crystal & space group & method & result \\
\hline
L12 ScRh3 & - & PBEsol+DMFT & largest lasting moment of a d shell in the paramagnet 0.072 μB; largest instantaneous moment of a d shell 1.237 μB; mass enhancement of the quasiparticles 1.154 \\
ZnMoF6 & R-3 & PBEsol+DMFT & largest lasting moment of a d shell in the paramagnet 1.871 μB; largest instantaneous moment of a d shell 2.094 μB \\